Calculated properties

Task: estimate the GGA-PBEsol result for a C3 Ti3 V1(001) slab in Cmcm (slab thickness = 4.3 Å).
Answer: density of states within about 0.2 eV of the Fermi level 0.408 states/eV per atom

Q: What does GGA-PBEsol give for W2Co3Ni3 in R32?
A: The volume is 11.5 Å³ per atom.

Task: estimate the r²SCAN result for substitutional Pt on the Pd site (PtPd) in Heusler TiPd2Sn in Fm-3m (site fraction 1/16).
Answer: substitution energy -0.25 eV

Task: estimate the r²SCAN result for Mg3 S5 Se3 Zn5 in P3m1.
Answer: theoretical widest gap near the Fermi level 2.089 eV and theoretical gap between filled and empty levels 2.089 eV

Q: What does r²SCAN give for Fe4 La1 Ni5 Y2 in C2?
A: The mean distance from Ni to its 6 nearest neighbours is 2.535 Å and the mean distance from Fe to its 6 nearest neighbours is 2.518 Å.

Task: estimate the r2SCAN+SOC result for a neutral vacant Sb site (VSb) in Cu1 Sb1 Se3 Sn1 in P2_1/m (24-atom simulation cell, with respect to the elemental phases) (remark: doubtful: it includes the strain energy of another functional's geometry).
Answer: defect formation energy 0.46 eV

Q: What does r²SCAN give for a Mg1 Rh2 W1(110) slab in P4/mmm (slab thickness = 4.0 Å)?
A: The density of states within about 0.2 eV of the Fermi level is 0.797 states/eV per atom.

Q: What does r2SCAN+D3(BJ) give for a neutral Hf vacancy (next to 6 S) in Hf2Sn3S4Se6 in P3m1 (45-atom cell)?
A: The mean outward shift of the defect site's first shell of neighbours is 0.329 Å and the largest shift of a host atom is 0.970 Å.

Task: estimate the optB88-vdW result for the (100) surface of ZrNbGa in P4/nmm (5.7 Å film).
Answer: density of states within about 0.2 eV of the Fermi level 1.185 states/eV per atom

Task: estimate the r²SCAN result for a neutral Ca-on-Ru antisite defect (CaRu) in Ca3 Ga4 Ru4 in I-43m (supercell size: 33 atoms).
Answer: density of states within about 0.4 eV of the Fermi level 0.585 states/eV per atom

Q: What does LDA give for a Heusler YCu2In(110) slab in Fm-3m (slab thickness = 9.2 Å) (remark: doubtful: the cells may differ in a second way, such as a distortion that only some of them made, so their differences needn't come from the stated change)?
A: The density of states within about 0.2 eV of the Fermi level is 0.615 states/eV per atom.

Task: estimate the MACE-MPA-0 (machine-learned potential) result for Nb3Ti5C8 in R3m.
Answer: elastic constant C44 217.9 GPa and Poisson's ratio (Hill average) 0.225

Task: estimate the BLYP result for the (110) surface of RuCuAl3 in I4mm (4.4 Å film) (remark: doubtful: it includes the strain energy of another functional's geometry).
Answer: surface energy 0.67 J/m²

Task: estimate the r2SCAN+D3(BJ) result for a neutral vacant Zr site (VZr) (site 2 of 2) in Hf3 Se6 Te4 Zr2 in P3m1 (supercell size: 45 atoms).
Answer: mean outward shift of the defect site's first shell of neighbours 0.399 Å and largest shift of a host atom 0.944 Å

Task: estimate the PET-OMAD-S (machine-learned potential) result for a neutral Sn vacancy (site 2 of 4) in MgLa2Sn9 in P4/mmm (24-atom cell, from the pure elements).
Answer: defect formation energy 0.59 eV

Q: What does vdW-DF-cx give for an Au4 Pd3 Y1(100) slab in Immm (slab thickness = 9.9 Å)?
A: The theoretical band gap is 0.00 eV.